Crystal	Space group	Functional	Magnetization M [μ_B/atom]
Cr2CoNi	Pmmm	r2SCAN	0.30
Zr2Cr3Mn	C2/m	r2SCAN	0.00
TcBr4	Pbca	r2SCAN+rVV10	0.00
Ag2ZnZr2F14	C2/m	r2SCAN	0.00
Cs3UNp2Se6	C2/m	r2SCAN+rVV10	0.92
Cu4CoS4	I-42m	r2SCAN	0.00
Tl2BiW3O12	R-3m	r2SCAN	0.04
NiCo3Se4	P-43m	r2SCAN	0.00
ZnCr5S8	I-4m2	r2SCAN	1.14
Ti2MoMn3	P4/mmm	r2SCAN	0.13
Mo3Cr3Ge2	Pmm2	r2SCAN	0.12
Tl2CeNp2Se6	C2/m	r2SCAN+rVV10	0.73
SrRh2SnSb	P4/nmm	r2SCAN	0.00
K3TlPu2S6	C2/m	r2SCAN+rVV10	0.67
FeCrN2	I-42d	r2SCAN	0.50
La2ScAl2	P4/mbm	r2SCAN	0.00